crystal; system; method; remark; result
reaction MoCp2Cl2* → MoCpCl2* + (Cp)* on Mo(110); -; harmonic transition-state theory on optB88-vdW//rev-vdW-DF2; "the same calculation in rev-vdW-DF2 missed its lab check on barriers; the path may rise further; it probably has a faster way to split; only an estimate, as no saddle converged; further bonds break past the saddle"; "log10(kf/s⁻¹) at 200 °C 11.8; log10(kf/s⁻¹) at 300 °C 12.0; log10(kf/s⁻¹) at 400 °C 12.2; log10 of the backward rate constant in site⁻¹ s⁻¹ at 300 °C and unit coverages -13.4; log10 γ at 300 °C, γ = reaction probability per gas-surface collision 0.0"
the reaction Si2H6* + Br* → SiH3SiH2* + HBr* on Si-terminated tetragonal MoSi2(112); -; harmonic transition-state theory on r2SCAN+rVV10//rev-vdW-DF2; "the same calculation in rev-vdW-DF2 missed its lab check on barriers; a lower path, on which other bonds change too, may exist"; "log₁₀(k1/s⁻¹), forward step, per site with θ = 1 for each adsorbed reactant, T = 200 °C -0.9; log₁₀(k1/s⁻¹), forward step, per site with θ = 1 for each adsorbed reactant, T = 300 °C 1.4; log₁₀(k1/s⁻¹), forward step, per site with θ = 1 for each adsorbed reactant, T = 400 °C 3.0; log10 of the backward rate constant in site⁻¹ s⁻¹ at 300 °C and unit coverages 6.9"
*RhCl3 + *B → *RhCl2 + *BCl on Rh(111); -; harmonic transition-state theory on optB88-vdW//rev-vdW-DF2; the same calculation in rev-vdW-DF2 missed its lab check on barriers; "log₁₀(k1/s⁻¹), forward step, per site with θ = 1 for each adsorbed reactant, T = 200 °C 7.5; log₁₀(k1/s⁻¹), forward step, per site with θ = 1 for each adsorbed reactant, T = 300 °C 8.4; log₁₀(k1/s⁻¹), forward step, per site with θ = 1 for each adsorbed reactant, T = 400 °C 9.0; log10 of the backward rate constant in site⁻¹ s⁻¹ at 300 °C and unit coverages 3.5"
reaction TiCp(NH)Cl2* → TiCpNCl2* + H* on N/Ti-terminated TiN(100); -; harmonic transition-state theory on rev-vdW-DF2; this method missed its lab check on barriers; "log10(kf/s⁻¹) at 200 °C 2.9; log10(kf/s⁻¹) at 300 °C 4.6; log10(kf/s⁻¹) at 400 °C 5.8; log10 of the backward rate constant in site⁻¹ s⁻¹ at 300 °C and unit coverages 9.0"
the reaction CH3C(C)C(CH)O* → CH3C(C)CO* + CH* on Ru(0001); -; harmonic transition-state theory on rev-vdW-DF2; this method missed its lab check on barriers; "log10(kf/s⁻¹) at 200 °C 8.7; log10(kf/s⁻¹) at 300 °C 9.5; log10(kf/s⁻¹) at 400 °C 10.0; log10 of the backward rate constant in site⁻¹ s⁻¹ at 300 °C and unit coverages 4.1"
CH2OH(ads) → CH2(ads) + OH(ads) on C49-TiSi2(021) (Si termination, a < c < b); -; harmonic transition-state theory on RPBE//rev-vdW-DF2; the surface itself rearranges; "log10(kf/s⁻¹) at 200 °C 3.2; log10(kf/s⁻¹) at 300 °C 5.0; log10(kf/s⁻¹) at 400 °C 6.2; log10 of the backward rate constant in site⁻¹ s⁻¹ at 300 °C and unit coverages -6.0"
SiHF3* → SiHF2* + F* on the Si-terminated NiSi2(111) surface; -; harmonic transition-state theory on RPBE//rev-vdW-DF2; -; "log10(kf/s⁻¹) at 200 °C -2.5; log10(kf/s⁻¹) at 300 °C 0.0; log10(kf/s⁻¹) at 400 °C 1.7; log10 of the backward rate constant in site⁻¹ s⁻¹ at 300 °C and unit coverages -2.2; log10 γ at 300 °C, γ = reaction probability per gas-surface collision -16.2"
the reaction C2H5* → C2H4* + H* on Ir(111); -; harmonic transition-state theory on r2SCAN+rVV10//rev-vdW-DF2; the same calculation in rev-vdW-DF2 missed its lab check on barriers; "log10(kf/s⁻¹) at 200 °C 9.7; log10(kf/s⁻¹) at 300 °C 10.2; log10(kf/s⁻¹) at 400 °C 10.6; log10 of the backward rate constant in site⁻¹ s⁻¹ at 300 °C and unit coverages 6.5"
the reaction SiFCH3* → SiCH3* + F* on Si-terminated Mo3Si(110); -; harmonic transition-state theory on optB88-vdW//rev-vdW-DF2; the same calculation in rev-vdW-DF2 missed its lab check on barriers; "log10(kf/s⁻¹) at 200 °C 7.0; log10(kf/s⁻¹) at 300 °C 7.9; log10(kf/s⁻¹) at 400 °C 8.6; log10 of the backward rate constant in site⁻¹ s⁻¹ at 300 °C and unit coverages 7.4"
the reaction Cu(acac)2* → Cu(acac)* + acac* on Al-terminated θ-CuAl2(001) precovered with 3.8 CH3 per nm²; 1.83 nm² cell, acac: acetylacetonate; harmonic transition-state theory on rev-vdW-DF2; "this method missed its lab check on clean surfaces' barriers; the surface itself rearranges; it may split as it lands; the barrier may be far too high, as the path may not begin at the reactant's lowest pose; the layer rearranges into a higher form than its reference, and a lower one may exist; the search may have missed a lower arrangement of the layer; an earlier saddle may be higher; may be too fast, as any rise to the separated fragments isn't counted"; "log10(kf/s⁻¹) at 200 °C 8.1; log10(kf/s⁻¹) at 300 °C 9.0; log10(kf/s⁻¹) at 400 °C 9.6"
CHNH* → CNH* + H* on the Si-terminated Mo5Si3(110) surface; -; harmonic transition-state theory on RPBE//rev-vdW-DF2; "the barrier may be too low, as DFT didn't follow the whole path; a much lower path may exist"; "log10(kf/s⁻¹) at 200 °C 5.1; log10(kf/s⁻¹) at 300 °C 6.8; log10(kf/s⁻¹) at 400 °C 8.0; log10 of the backward rate constant in site⁻¹ s⁻¹ at 300 °C and unit coverages 7.2"
bond cleavage in TaBr3* yielding TaBr2* + Br* on ε-TaN(10-11) terminated by N atoms; -; harmonic transition-state theory on RPBE//rev-vdW-DF2; -; "log10(kf/s⁻¹) at 200 °C 10.7; log10(kf/s⁻¹) at 300 °C 11.1; log10(kf/s⁻¹) at 400 °C 11.3; log10 of the backward rate constant in site⁻¹ s⁻¹ at 300 °C and unit coverages 4.9"
the reaction CH3NH2* → CH3* + NH2* on Si-terminated NbSi2(10-12); -; harmonic transition-state theory on rev-vdW-DF2; "this method missed its lab check on barriers; the surface itself rearranges"; "log10(kf/s⁻¹) at 200 °C -1.8; log10(kf/s⁻¹) at 300 °C 1.0; log10(kf/s⁻¹) at 400 °C 3.1"
elementary step CH3CHCH2* → CH3CHCH* + H* at the Al/Rh-terminated (110) surface of RhAl; -; harmonic transition-state theory on RPBE//rev-vdW-DF2; -; "log10(kf/s⁻¹) at 200 °C 6.7; log10(kf/s⁻¹) at 300 °C 7.8; log10(kf/s⁻¹) at 400 °C 8.5; log10 of the backward rate constant in site⁻¹ s⁻¹ at 300 °C and unit coverages 8.9; log10 γ at 300 °C, γ = reaction probability per gas-surface collision -8.1"